r2SCAN+rVV10 predicts that a-Se85Te10Ge5 (remark: a learned potential made the glass) has a mean Born charge (Ge) of 2.42 e, a mean Born charge (Se) of -0.24 e and a mean Born charge (Te) of 0.81 e.

r2SCAN+rVV10 predicts that a-SnO2-ZnO-GeO2 (25 mol% ZnO and 11 mol% GeO2, balance SnO2) (remark: a learned potential made the glass; this method failed its lab check; its conductivities tend to be low) has a Allen-Feldman thermal conductivity (100 K) of 0.432 W/(m K), a Allen-Feldman thermal conductivity (150 K) of 0.575 W/(m K), a Allen-Feldman thermal conductivity (200 K) of 0.673 W/(m K), a Allen-Feldman thermal conductivity (250 K) of 0.742 W/(m K), a Allen-Feldman thermal conductivity (400 K) of 0.849 W/(m K) and a Allen-Feldman thermal conductivity (500 K) of 0.882 W/(m K).

r2SCAN+rVV10 predicts that a-Si0.58Mg0.34Ca0.08O1.07N0.34 (remark: a learned potential made the glass) has a density of 2.764 g/cm³, a Young's modulus of 112.911 GPa, a mean coordination of the cations of 4.379, a mean bond length of 1.889 Å and a formation energy of -2.536 eV/atom.

r2SCAN+rVV10 predicts that a-SiO2-ZnO-ZrO2 (23 mol% ZnO and 13 mol% ZrO2, balance SiO2) (remark: a learned potential made the glass) has a harmonic heat capacity (100 K) of 0.243 J/(g K), a harmonic heat capacity (150 K) of 0.366 J/(g K), a harmonic heat capacity (200 K) of 0.465 J/(g K), a harmonic heat capacity (250 K) of 0.546 J/(g K), a harmonic heat capacity (300 K) of 0.612 J/(g K) and a harmonic heat capacity (400 K) of 0.708 J/(g K).